First-principles data

| Formula | Symmetry | Case | Functional | Result |
|---|---|---|---|---|
| Ca2LaMg2In2 | R-3m | - | r2SCAN | magnitude of the La quadrupole coupling constant 3.67 MHz; highest La NQR frequency 0.787 MHz; EFG tensor eigenvalue Vzz for Mg 2.43 ×10²¹ V/m²; Mg quadrupolar asymmetry parameter ηQ 0.00; magnitude of the Mg quadrupole coupling constant 11.7 MHz; highest Mg NQR frequency 3.51 MHz |
| V2Pd3Au2 | P-1 | gold-197 Mössbauer spectra | r2SCAN | Au quadrupole splitting 0.53 mm/s; EFG tensor eigenvalue Vzz for Au 4.51 ×10²¹ V/m²; Au quadrupolar asymmetry parameter ηQ 0.79 |
| ScNiRhAu | Pmmm | - | r2SCAN | EFG tensor eigenvalue Vzz for Au 12.3 ×10²¹ V/m²; Au quadrupolar asymmetry parameter ηQ 0.68 |
| ζ-dimanganese nitride | - | - | r2SCAN+SOC | magnetocrystalline anisotropy energy per unit volume 0.73 MJ/m³; MAE 0.076 meV per magnetic atom |